Compound & System & Functional & Remark & Result \\
\hline
Er substituting for Al at the 180° domain wall on (10-10) in wurtzite AlN & zigzag inversion domain boundary (IDB*), charge state q = 0, one defect per 93 Å² of wall, planar wall motion & r2SCAN on r2SCAN+rVV10 geometries & not checked against measurements & E$_a$ for the wall step through the defect, easier direction 3.262 eV; ΔE‡ of the domain-wall step through the defect, harder direction 3.374 eV; ΔE$_{barrier}$ for the DW to pass the defect, overall, easier direction 3.349 eV; overall energy barrier for the domain wall to pass the defect, harder direction 3.380 eV; activation energy for motion of an equal area of pristine domain wall 3.110 eV \\
Hf_Nb at the 180° (11-20) DW in R3c-LiNbO$_3$ & Y-wall geometry, charge state -1, defect at (0, 0, 0) in the paraelectric parent's rhombohedral setting, one defect per 82 Å² of wall area & r2SCAN+rVV10 & not checked against measurements; uncorrected for its images' field, which can attract the wall & E$_a$ for the wall step through the defect, easier direction 0.153 eV; ΔE‡ of the domain-wall step through the defect, harder direction 0.153 eV; ΔE$_{barrier}$ for the DW to pass the defect, overall, easier direction 0.304 eV; overall energy barrier for the domain wall to pass the defect, harder direction 0.305 eV \\